Computed values

Task: estimate the r2SCAN result for an In atom (bonded to 5 O; 3.21 Å from the defect) at interstitial H (charge +1; as a hydroxyl; nearest metals Zn at 2.3 Å, Zn at 2.4 Å, Ga at 2.5 Å, Ga at 2.8 Å and In at 3.2 Å) in a-InGaZnO4 (cooling rate 270 K/ps) (remark: not checked against measurements; a learned potential made the glass; without the cell's charged background, about 0.2 eV higher per unit of positive charge; with the core hole its sign may differ).
Answer: initial-state In 1s core-level shift (CLS) from the mean In binding energy in the defect-free film 0.83 eV and change in the atom's initial-state In 1s binding energy on introducing the defect 0.28 eV

Task: estimate the harmonic transition-state theory on rev-vdW-DF2 result for the surface reaction Ti(NH)I(ads) + H(ads) → Ti(NH)(ads) + HI(ads) on N/Ti-terminated TiN(100) (remark: this method missed its lab check on barriers; no saddle, and the path may rise further).
Answer: base-10 logarithm of the per-site forward rate constant in s⁻¹ at 200 °C and unit coverages -12.7, base-10 logarithm of the per-site forward rate constant in s⁻¹ at 300 °C and unit coverages -7.9, base-10 logarithm of the per-site forward rate constant in s⁻¹ at 400 °C and unit coverages -4.5 and log10(k_rev/s⁻¹) at 300 °C, per site at unit coverages 13.1

Q: What does rev-vdW-DF2//r²SCAN+rVV10 give for AlMe2Cl adsorbed on graphite(0001) (coverage 0.77 × 10¹⁴ cm⁻², molecular state) (remark: not checked against measurements)?
A: The adsorption energy relative to half a free dimethylaluminium chloride molecule, [AlMe2Cl]2 is 0.12 eV.

Task: estimate the RPBE result for Ge on Al's site in Al3Sc (space group Pm-3m) (remark: not checked against measurements).
Answer: formation energy relative to the most stable Ge site in the extreme Al-rich limit, where a native defect has zero formation energy 0.00 eV, formation energy relative to the most stable Ge site in the extreme Sc-rich limit, where a native defect has zero formation energy 0.00 eV and ΔEf relative to the most stable Ge site (midpoint chemical potentials) 0.00 eV

Q: What does transition-state theory on rev-vdW-DF2//r²SCAN+rVV10 give for the reaction Ru(tmm)(CO)3 → C7H5O3Ru* + H* (by C-H scission; Ru(tmm)(CO)3 = tricarbonyl(trimethylenemethane)ruthenium) at a full inhibitor layer of butanethiol (bound by BuSH → C4H9S* + ½ H2; 6.1 per nm²) on pristine Co(0001) (1.47 nm² supercell, gas pressure 10 Pa) (remark: not checked against measurements; from a constrained structure, not a true saddle; the inhibitors move aside, over an unknown barrier; the top may be a constrained point on the way into the layer; with estimated vibrations)?
A: The Arrhenius parameter Ea for the rate constant from the adsorbed state at 250 °C is 6.75 eV, the lg(k/s⁻¹) for the reaction starting from the adsorbed state, 250 °C is -52.6 and the lg of the reactive collision probability at the surface at 250 °C is -69.0.

Task: estimate the r²SCAN with HSE06 band edges result for B on Sc's site in cubic Sc2O3 (space group Ia-3) (on the 24d site with 6 O neighbours at a mean 2.12 Å) (remark: the carriers may be the host's own; a charge may not be stable; a further charge may be stable).
Answer: max. stable charge state q 4 e

Q: What does RPBE//rev-vdW-DF2 give for the reaction Rh(acac)(CO)2(g) + 6 H2O(g) → Rh(s) + 3 CO2(g) + 4 CO(g) + 19/2 H2(g) (acac: acetylacetonate) (remark: this method missed its lab check, putting depositions too far uphill)?
A: The reaction energy from total electronic energies is 6.53 eV, the reaction free energy at 200 °C with each gas at 1 bar is -1.03 eV, the reaction free energy at 300 °C with each gas at 1 bar is -2.19 eV and the reaction free energy at 400 °C with each gas at 1 bar is -3.37 eV.

Task: estimate the r2SCAN result for the Σ67 (776)[1-10] symmetric tilt grain boundary in bcc Ta (remark: not checked against measurements; may depend on the cell's size).
Answer: ideal fracture energy referenced to plain, relaxed crystal surfaces 4.45 J m-2